According to DFT-r2SCAN, tetragonal BiSr2Ba2SbO [I4mm] has a refractive index for light polarized perpendicular to the c axis of 2.908 and a nc of 2.686. At the r²SCAN+U level, trigonal AlNiAgF6 [P-31c] (remark: without LO-TO splitting) shows a highest phonon wavenumber at q = 0 (without LO–TO splitting) of 646 1/cm. According to DFT-r2SCAN, orthorhombic Ca2BiO6As [Cmc2_1] (remark: signs depend on the cell's orientation) has a r13^ion of 0.95 pm/V, a r23^ion of 0.56 pm/V, a r51^ion of 0.31 pm/V, a r33^ion of -0.29 pm/V and a r42^ion of 0.41 pm/V. At the DFT-r2SCAN level, triclinic Ga3Sr3N5 [P-1] (temperature: 600 K) shows a 50% thermal conductivity accumulation frequency at 100 nm grain size of 50 1/cm and a 90% thermal conductivity accumulation frequency at 100 nm grain size of 192 1/cm.